Simulation summary

Q: What does DFT-r2SCAN give for a Zn atom (bonded to 4 O; 2.87 Å from the defect) at interstitial H (charge +1; as a hydroxyl; nearest metals In at 2.6 Å, Zn at 2.7 Å, In at 2.8 Å, Zn at 2.9 Å and In at 3.0 Å) in amorphous multicomponent oxide with In, Ga and Zn cations in a mole ratio of 1:2:1 (remark: not checked against measurements; a learned potential made the glass; without the cell's charged background, about 0.2 eV higher per unit of positive charge; with the core hole its sign may differ)?
A: The initial-state ΔBE(Zn 1s) vs. the Zn mean in the defect-free film is -0.10 eV and the initial-state ΔBE(Zn 1s) vs. the same atom without the defect is 0.03 eV.

Q: What does DFT-r2SCAN give for a Zn atom (bonded to 4 O; 3.67 Å from the defect) (the lower in shift of 2 such) at interstitial H (charge -1; as H on metal; nearest metals Zn at 1.7 Å, Zn at 1.9 Å, Zn at 2.0 Å, Zn at 3.1 Å and Zn at 3.4 Å) in amorphous multicomponent oxide with In, Ga and Zn cations in a mole ratio of 1:3:6 (remark: not checked against measurements; a learned potential made the glass; usually not the lowest form at this charge; includes a lasting rearrangement of the glass; without the cell's charged background, about 0.2 eV higher per unit of positive charge; with the core hole its sign may differ)?
A: The initial-state ΔBE(Zn 1s) vs. the Zn mean in the defect-free film is -0.21 eV and the initial-state ΔBE(Zn 1s) vs. the same atom without the defect is 0.09 eV.

Task: estimate the DFT-r2SCAN result for a Zn atom (bonded to 4 O; 3.39 Å from the defect) at an O vacancy (charge +2; the missing O was bonded to 1 Ga and 3 Zn; nearest metals Zn at 2.1 Å, Zn at 2.3 Å, Ga at 2.9 Å, Zn at 2.9 Å and Zn at 3.4 Å) in amorphous multicomponent oxide with In, Ga and Zn cations in a mole ratio of 1:1:2 (remark: not checked against measurements; a learned potential made the glass; without the cell's charged background, about 0.2 eV higher per unit of positive charge; with the core hole its sign may differ).
Answer: initial-state ΔBE(Zn 1s) vs. the Zn mean in the defect-free film 0.04 eV and initial-state ΔBE(Zn 1s) vs. the same atom without the defect -0.14 eV

Task: estimate the DFT-r2SCAN result for a Zn atom (bonded to 4 O; 3.65 Å from the defect) at interstitial H (charge -1; as H on metal; nearest metals Zn at 1.6 Å, Zn at 1.7 Å, Zn at 3.1 Å, Zn at 3.5 Å and Ga at 3.5 Å) in amorphous Ga-Zn mixed oxide with a molar Ga-to-Zn ratio of 1:5 (remark: not checked against measurements; a learned potential made the glass; usually not the lowest form at this charge; includes a lasting rearrangement of the glass; without the cell's charged background, about 0.2 eV higher per unit of positive charge; with the core hole its sign may differ).
Answer: initial-state ΔBE(Zn 1s) vs. the Zn mean in the defect-free film -0.19 eV and initial-state ΔBE(Zn 1s) vs. the same atom without the defect 0.02 eV